Simulation summary

[PBE0-D3(BJ)] gas-phase reaction W(NtBu)2(NMe2)2 + H2 → W(NtBu)2H(NMe2) + HNMe2: modulus of the imaginary harmonic frequency of the transition structure = 1148 cm⁻¹, rTS(H-H, breaking) = 0.960 Å, d(W-N) of the breaking bond in the transition state = 2.161 Å, N-H distance of the forming bond at the TS = 1.406 Å, W-H distance of the forming bond at the TS = 2.010 Å
[DFT-HSE06] one Cl adatom on unsupported pentagonal single-layer PdS2 (remark: such values missed their lab check): donor level (0/+1) above Ev = 0.37 eV, donor ionization energy (0/+1) = 1.81 eV, position of the +1/0 defect transition level relative to E_vac = -5.83 eV, acceptor ionization energy (-1/0) = 1.71 eV, acceptor level (-1/0) below Ec = 0.48 eV, position of the 0/-1 defect transition level relative to E_vac = -4.50 eV
[r2SCAN with semicore states] amorphous oxide with a metal composition of In:Ga:Zn = 2:1:2, Zn atom (bonded to 4 O at 1.91 to 2.00 Å), quenched structure 1, no defects (remark: such values missed their lab check; a learned potential made the glass): nuclear quadrupole coupling constant C_Q of ⁶⁷Zn = -18.4 MHz
[rev-vdW-DF2 on r2SCAN+rVV10 geometries] Si-rich hydrogenated amorphous silicon nitride (a-SiN:H, 13 at.% H, Si52N56H16 supercell), reaction Si-N + H2O → Si-OH + H-N of one molecule with one Si-N bond, one representative 1.75 Å bond, attacked Si coordinated by 1 H and 3 N, leaving N by 3 Si at 108° and 125° to that bond (remark: not checked against measurements; the glass is a bond-switching model; other bonds change too): pre-reaction complex (PRC) formation energy from the free gas molecule and the empty glass host = -0.54 eV
[LAK on r2SCAN geometries] Si3Ge (P-4m2) with Al on 1.56% of the Ge sites (1.9×10²⁰ cm⁻³), ordered alloy, periodic array of neutral dopants, at the undoped r2SCAN lattice, no spin-orbit coupling (remark: the same calculation in HSE06 missed its lab check): optical effective mass of holes m*_opt = 0.337 mₑ, unscreened free-carrier plasma energy = 0.878 eV
[r2SCAN-D4//ωB97X-D3(BJ)] the gas-phase ion-pair formation e⁻ + SiF3(NHtBu) → SiF3⁻ + NHtBu⁺ (rearranged) + e⁻ (remark: not checked against measurements): thermochemical onset at 0 K = 7.43 eV
[rev-vdW-DF2] elementary step *N(CH3)2 + *CH3OH → *HN(CH3)2 + *CH3O on the Mo(110) surface (remark: this method missed its lab check): E_act vs. separately adsorbed reactants = 0.44 eV
[r2SCAN on r2SCAN+rVV10 geometries] dried amorphous SiO2, with strained, exposed Si and 1.4 free OH per nm², surface O atom (bonded to Si, and to Si of the adsorbate; 0.8 Å below the adsorbate-free surface's top heavy atom) beside reacted SiCl4 (split into Cl3Si (on O) and Cl (on Si)), coverage 0.69 per nm² (remark: one small patch, and a learned potential made the glass; the surface is metastable, as it has a lower form; other products may be lower): Bader effective charge of oxygen in the ground state = -1.61 e, Bader charge on core-ionised O, counting the hole's positive charge = -0.91 e
[ωB97M-V/SMD//B3LYP-D4 with 12 explicit outer waters] ligand-exchange equilibrium [SbF3(OH)3]⁻ + HF ⇌ [SbF4(OH)2]⁻ + H2O in water (remark: not checked against measurements, and ωB97M-V/SMD's mean absolute error on binding constants is 1.8 log units): log Keq at 25 °C = 1.9, standard reaction Gibbs energy at 25 °C = -11.1 kJ/mol
[HSE06 on r2SCAN geometries] low-density amorphous InGaZnO4 (5.53 g/cm³), O atom (neighbours Ga at 1.82 Å (which has 5 O), Ga at 1.88 Å (5 O), Zn at 1.92 Å (4 O); 3.46 Å from the defect) at interstitial H (charge -1; as H on metal; nearest metals In at 1.9 Å, In at 2.3 Å, Ga at 3.2 Å, In at 3.2 Å and In at 3.3 Å) (remark: such values missed their lab check; a learned potential made the glass; usually not the lowest form at this charge): ¹⁷O NMR quadrupolar coupling parameter C_Q = 5.22 MHz, EFG asymmetry parameter η = 0.35
[r2SCAN+rVV10] one Cr atom on suspended single-layer 1H-WSe2 with two adjacent Se2 double vacancies, each an empty column, adsorption configuration, supercell of 77 atoms excluding the adatom: highest occupied eigenvalue aligned to the electrostatic vacuum potential on the atom's side = -5.09 eV, E_LUMO vs. vacuum level on the side with the atom = -4.39 eV
[B2GP-PLYP-D3(BJ)//ωB97X-D3(BJ)] gas-phase ion-pair formation e⁻ + SiH2(tBu) → SiH2⁻ + tBu⁺ + e⁻ (remark: not checked against measurements): thermochemical onset at 0 K = 8.08 eV
[rev-vdW-DF2] the reaction NH2* → NH* + H* on Al/Ir-terminated IrAl(110) (remark: not checked against measurements): energy of reaction with all species adsorbed separately = -0.21 eV
[r2SCAN on r2SCAN+rVV10 geometries] clean rutile-SnO2(110) slab, Cl atom (in ClMoO2; bonded to Mo, and to Sn of the surface) of the adsorbed product of the step MoO2Cl2 → MoO2Cl* + Cl*, coverage 0.78 × 10¹⁴ cm⁻² (remark: the product may have lower forms): Bader effective charge of chlorine in the ground state = -0.53 e, Bader charge on core-ionised Cl, counting the hole's positive charge = 0.08 e, core-hole-induced increase in the adsorbate's Bader electron count (overestimates CT) = 0.33
[r2SCAN on r2SCAN+rVV10 geometries] freestanding Al2O3 thin film with (100) surfaces and 6 cation layers derived from the bulk θ structure (C2/m), indexed on a 11.8 × 2.9 × 5.6 Å cell, 2×1 cell, with 1 × (O added as a peroxide) on each face per 33 Å² cell (remark: not checked against measurements): surface energy γ (mean of both faces, relative to the crystal and free O2 at 0 K) = 1.33 J/m², 0 K formation energy E_f relative to bulk corundum (R-3c) and O2(g) = 280.8 meV per cation, energy of the crystal that it was cut from relative to the bulk α (corundum, R-3c) phase = 54.6 meV per cation, adsorption energy per O atom as peroxide, relative to the bare film and O2 (negative if favorable) = 1.094 eV, absolute electrostatic potential energy difference between the vacuum regions on either side of the slab = 0.00 eV
[RPBE//rev-vdW-DF2] surface step CH2CH(CH2)O* + O* → CH2CH(CH)O* + OH* on the (111) face of iridium: E_act vs. separately adsorbed reactants = 1.36 eV
[r2SCAN-D4/SMD//B3LYP-D4] the aqueous oxidation of the Si-Si bond of Si(OH)-Si under the dimer of a nine-atom cage cut from Si(100) and capped with H (a cluster model of silicon) by HO2⁻, 3 further explicit waters, etchant at 1 mol/L, multistep oxidation (remark: this method missed its lab check; the change with temperature is unreliable): decadic logarithm of the Eyring–Polanyi rate per bond in s⁻¹ at 80 °C with etchant at 1 mol dm⁻³ = 7.7
[scalar-relativistic r2SCAN] isolated neutral He–Nb atom pair, lowest-lying state found, rV(r)/(Z_1Z_2) in atomic units (remark: not checked against measurements): screening function φ(0.07 Å) = 0.578, screening function φ(0.1 Å) = 0.482, screening function φ(0.125 Å) = 0.418, screening function φ(0.15 Å) = 0.363, screening function φ(0.2 Å) = 0.282, screening function φ(0.25 Å) = 0.227
[transition-state theory with Eckart tunneling on PW6B95-D3(BJ)//ωB97X-D3(BJ)] gas-phase oxidative-addition pathway from Pt(CH3)2(CO) + HCl to PtH(CH3)2Cl(CO) (remark: the same calculation in ωB97M-V missed its lab check on rates; overstated, as the saddle lies below the reactants; may be far slower at low pressure): log10 k_HPL at 100 °C (k in cm³/molecule/s) = -13.9, log10 k_HPL at 200 °C (k in cm³/molecule/s) = -13.7, log10 k_HPL at 300 °C (k in cm³/molecule/s) = -13.6, log10 k_HPL at 400 °C (k in cm³/molecule/s) = -13.4
[optB88-vdW//rev-vdW-DF2] surface reaction CH2CHCHC(ads) → CHCHCHC(ads) + H(ads) on C49-TiSi2(021) with Si termination (lattice parameters a < c < b) (remark: the same calculation in rev-vdW-DF2 missed its lab check): forward activation barrier from the adsorbed reactant = 0.95 eV
[r2SCAN+rVV10] amorphous sp²-bonded BN, one Ne atom, at one cell's bottleneck, in a ring of 8 B and 8 N atoms, centred 2.15 Å from the nearest atom of the undisturbed glass, closest contact Ne to N 2.33 Å (remark: not checked against measurements; the glass is a bond-switching model): permeation activation energy EP (maximum along the most favorable pathway through the glass, measured from the free gas) = 0.63 eV, percolation barrier for diffusion through the glass, measured from the deepest site = 0.77 eV, zero-point energy correction to the permeation barrier = 0.03 eV
[DFT-r2SCAN] β-Si3N4 (space group P63/m), Ir in an interstitial position, total magnetization (μB): 1 for q = -2, 0 for q = -3, metastable minimum for q = -3 (remark: one charge is never the lowest (negative U); such values missed their lab check): emission FWHM at 0 K for hole capture in charge state -3 = 0.54 eV
[r2SCAN-D4//ωB97X-D3(BJ)] gas-phase dissociative ionization e⁻ + iPr-fmd → (CH3)2CHNCH + NiPr⁺ (rearranged) + 2 e⁻, parent molecule: the neutral radical of the N,N'-diisopropylformamidinato ligand (remark: not checked against measurements): thermochemical onset at 0 K = 9.89 eV
[r2SCAN+rVV10] (010)-oriented NiSi (Pnma axes, b shortest) with 7.1 bromine atoms per square nanometer adsorbed on its previously bare surface, reaction 1/2 Br2(g) → Br(surface), 1.13 nm² supercell (remark: not checked against measurements; a rebuilt layer, which a real surface needn't reach; the starting surface has a lower form): mean differential reaction energy over the range from zero to this coverage = -1.91 eV, interval-averaged reaction energy (coverage from 3.5/nm² to the current coverage) = -1.71 eV
[ωB97M-V without VV10//ωB97X-D3(BJ)] gaseous SiF3Cl, name: chlorotrifluorosilane: dipole moment = 0.67 D, isotropic static electronic polarizability = 5.33 Å3
[DFT (LDA)] Zn-doped rocksalt AlN with 12.5% cation substitution and charge-compensating vacancies on 4.17% of the nitrogen sites, stress-free, Al42Zn6N46 SQS supercell, one configuration (remark: the same calculation in r2SCAN+rVV10 missed its lab check): relative energy with respect to the wurtzite phase = 238.1 meV per formula unit
[harmonic transition-state theory on r2SCAN+rVV10//rev-vdW-DF2] reaction MoH(Cp)* → MoH* + (Cp)* on Mo/N-terminated β-Mo2N(001) (remark: the same calculation in rev-vdW-DF2 missed its lab check on barriers; only an estimate, as no saddle converged): log10 of the forward rate coefficient in s⁻¹ at 200 °C = -3.4, log10 of the forward rate coefficient in s⁻¹ at 300 °C = -0.6, log10 of the forward rate coefficient in s⁻¹ at 400 °C = 1.4, log10 of the backward rate constant in site⁻¹ s⁻¹ at 300 °C and unit coverages = 8.5
[RPBE//rev-vdW-DF2] Al(C2H5)* + H* -> Al* + C2H6* on RhAl(110) (Al/Rh termination): E_act vs. separately adsorbed reactants = 1.84 eV
[HISS] missing O atom with S added, near the boundary of amorphous HfO2 on amorphous InGa3Zn2O8, 0.7 Å into the a-InGa3Zn2O8 from interface 1 (remark: one site in one model; a metastable level in HSE06; includes a wider rearrangement of the stack; the same calculation in HSE06 missed its lab check): (+1/0) charge transition level above the a-InGa3Zn2O8 VBM = 1.95 eV
[HSE06//r2SCAN+rVV10] AlN(10-10), with one OH on each top Al and one H on each top N, after adsorbing 2.2 HF per nm², 0.93 nm² supercell (remark: a rebuilt layer, which a real surface needn't reach; the starting surface has a lower form): E_HOMO of the slab's top half (vs. vacuum level) = -6.67 eV, conduction band minimum of the slab's upper half relative to vacuum = -1.00 eV
[HSE06 + transition-state theory with r2SCAN prefactors] oxygen vacancy in amorphous In–Zn–O (In:Zn = 1:2), 156-atom supercell, sample 6 (remark: a learned potential made the glass; not checked against measurements; the highest saddle's energy is only estimated): activation energy for defect diffusion (charge +2, 100–400 °C) = 1.24 eV, log₁₀(D₀ / cm² s⁻¹) for charge state +2, 100–400 °C = -0.8
[HSE06 on r2SCAN geometries] hexagonal Be1 O1 (space group P63mc), I1-type BSF on (0001), εzz = −3% (z ∥ plane normal), enthalpy at the corresponding fixed σzz (remark: not checked against measurements): fault energy per unit area = 55.9 mJ/m²